Relaxed structures from a DFT study of the gas-phase abstraction Rh(Me-amd)(CO)2 + O → Rh(CH3NC(CH2)NCH3)(CO)2 + OH; Me-amd: N,N'-dimethylacetamidinate

They can include metastable forms and fragments. Learned potentials proposed many of the starting structures.

The products' complex (6 C, 9 H, 2 N, 3 O and 1 Rh atoms, triplet), relaxed in ωB97X-D3(BJ):
21
pbc="F F F"
Rh -0.177 1.382 -0.438
C -1.39 -1.307 -1.613
H -1.993 -0.811 -2.389
H -0.421 -1.598 -2.055
H -1.935 -2.216 -1.309
N -1.215 -0.396 -0.502
C -0.616 -0.776 0.635
C -0.353 -2.141 1.02
H -0.666 -2.968 0.382
H 0.186 -2.365 1.94
H 2.161 0.75 -1.455
N -0.222 0.308 1.319
C 0.777 0.229 2.363
H 0.867 1.214 2.845
H 1.765 -0.055 1.96
H 0.487 -0.492 3.146
C -0.463 2.013 -2.215
O -0.603 2.315 -3.302
C 0.809 2.916 0.122
O 1.456 3.779 0.482
O 1.546 0.219 -0.937

The reactants' complex (6 C, 9 H, 2 N, 3 O and 1 Rh atoms, triplet), relaxed in ωB97X-D3(BJ):
21
pbc="F F F"
Rh -1.133 1.138 -0.135
C -1.21 -1.971 -0.796
H -0.669 -1.851 -1.751
H -0.946 -2.95 -0.363
H -2.288 -1.987 -1.009
N -0.93 -0.892 0.131
C 0.301 -0.682 0.596
C 1.449 -1.629 0.43
H 2.197 -1.497 1.223
H 1.927 -1.414 -0.54
H 1.11 -2.673 0.425
N 0.397 0.545 1.106
C 1.687 1.166 1.336
H 1.531 2.151 1.799
H 2.254 1.309 0.399
H 2.301 0.57 2.031
C -2.694 1.21 -1.239
O -3.591 1.213 -1.936
C -1.003 3.042 0
O -0.865 4.168 0.062
O 0.176 1.035 -1.768
